Simulation summary

Compound, Case, Theory, Remark, As–H bond length [angstrom], As-Ga bond length (min) [angstrom], Length of the longest arsenic–gallium bond [angstrom]
bare GaAs(110), "surface As atom (bonded to H and 3 Ga; 0.4 Å below the adsorbate-free surface's top heavy atom) beside the adsorbed product of the step H2O → OH* + H* (H2O dissociates at a bond to H), coverage 0.74 per nm²", r2SCAN+rVV10, the product may have lower forms, 1.51, 2.43, 2.57